Computed values

Q: What does PBE give for the (110) surface of fluorite-type platinum dialuminide (#225) (12.6 Å film) (remark: doubtful)?
A: The electronic density of states near the Fermi level (within about 0.2 eV) is 0.392 states/eV per atom.

Task: estimate the PBEsol result for ε-Cu3Sn (Pmmn).
Answer: electronic density of states near the Fermi level (within about 0.2 eV) 0.268 states/eV per atom

Q: What does PBEsol+D3(BJ) give for the (0001) surface of Cu2Al3 (P-3m1) (10.1 Å film)?
A: The electronic density of states near the Fermi level (within about 0.2 eV) is 0.414 states/eV per atom.

Q: What does PBE give for MnTa (#65)?
A: The electronic density of states near the Fermi level (within about 0.2 eV) is 0.990 states/eV per atom, the mean magnitude of the group velocity on the Fermi surface is 4.064 10⁵ m/s, the spin polarization P close to the Fermi level is 35.95 % and the highest spin magnetic moment among all atomic sites is 0.801 μB.

Task: estimate the PBEsol result for the (110) surface of β1-ZnNi (#123) (9.4 Å film).
Answer: electronic density of states near the Fermi level (within about 0.2 eV) 0.384 states/eV per atom

Q: What does LDA give for the (001) surface of Tc (Fm-3m) (15.5 Å film)?
A: The electronic density of states near the Fermi level (within about 0.2 eV) is 1.166 states/eV per atom.

Task: estimate the PBEsol result for the (010) surface of CoFeB2 (#26) (7.9 Å film).
Answer: electronic density of states near the Fermi level (within about 0.2 eV) 0.778 states/eV per atom, spin polarization P close to the Fermi level -48.48 % and highest spin magnetic moment among all atomic sites 2.443 μB

Q: What does PBE give for the (111) surface of gold (#225) (12.0 Å film)?
A: The electronic density of states near the Fermi level (within about 0.2 eV) is 0.312 states/eV per atom.

Q: What does PBEsol give for the (10-10) surface of Ni6Ge2P (P-62m) (15.9 Å film)?
A: The electronic density of states near the Fermi level (within about 0.2 eV) is 0.362 states/eV per atom.

Task: estimate the LDA result for the (001) surface of Al2CuTi3 (#10) (13.6 Å film).
Answer: electronic density of states near the Fermi level (within about 0.2 eV) 1.256 states/eV per atom and highest spin magnetic moment among all atomic sites 0.001 μB

Q: What does LDA (VWN) give for the (111) surface of FeCo3 (#221) (8.0 Å film)?
A: The electronic density of states near the Fermi level (within about 0.2 eV) is 1.113 states/eV per atom, the spin polarization P close to the Fermi level is -52.74 % and the highest spin magnetic moment among all atomic sites is 2.665 μB.

Q: What does PBE give for the (0001) surface of C40 NbSi2 (P6222) (4.4 Å film)?
A: The electronic density of states near the Fermi level (within about 0.2 eV) is 0.551 states/eV per atom.

Q: What does PBEsol give for a (001) thin film of titanium monosilicide (about 10 Å thick)?
A: The electronic density of states near the Fermi level (within about 0.2 eV) is 0.846 states/eV per atom.

Task: estimate the vdW-DF-C09 result for a 2D form of BiAuAsCl (#160) (3 layers).
Answer: electronic density of states near the Fermi level (within about 0.2 eV) 0.648 states/eV per atom

Task: estimate the PBEsol result for the (110) surface of B2 ScAl (Pm-3m) (11.8 Å film).
Answer: electronic density of states near the Fermi level (within about 0.2 eV) 0.593 states/eV per atom

Task: estimate the PBEsol result for CuPbSrO3 (#44).
Answer: electronic density of states near the Fermi level (within about 0.2 eV) 0.126 states/eV per atom

Q: What does PBE+D3(BJ) give for SnCuO2 (P4mm)?
A: The electronic density of states near the Fermi level (within about 0.2 eV) is 0.433 states/eV per atom and the mean magnitude of the group velocity on the Fermi surface is 3.305 10⁵ m/s.

Task: estimate the vdW-DF-cx result for Sn3S2 (#11) (remark: doubtful: the k-mesh, or the interpolation on it, may be too coarse).
Answer: electronic density of states near the Fermi level (within about 0.2 eV) 0.196 states/eV per atom

Q: What does PBEsol give for the (001) surface of fcc copper (14.3 Å film)?
A: The electronic density of states near the Fermi level (within about 0.2 eV) is 0.283 states/eV per atom.

Q: What does PBE give for the (100) surface of platinum digermanide (#58) (14.4 Å film)?
A: The electronic density of states near the Fermi level (within about 0.2 eV) is 0.446 states/eV per atom.

Task: estimate the PBE result for the (010) surface of ordered W0.5Mo0.5Si2 (#65) (3.9 Å film).
Answer: electronic density of states near the Fermi level (within about 0.2 eV) 1.121 states/eV per atom

Task: estimate the PBEsol result for the (100) surface of indium monobismuthide (#129) (12.2 Å film) (remark: doubtful).
Answer: electronic density of states near the Fermi level (within about 0.2 eV) 0.506 states/eV per atom

Task: estimate the r2SCAN result for the (11-20) surface of CaGeSi (#160) (5.9 Å film).
Answer: electronic density of states near the Fermi level (within about 0.2 eV) 0.743 states/eV per atom

Q: What does PBE+D3(BJ) give for NbSTe (#160)?
A: The electronic density of states near the Fermi level (within about 0.2 eV) is 1.045 states/eV per atom and the mean magnitude of the group velocity on the Fermi surface is 2.088 10⁵ m/s.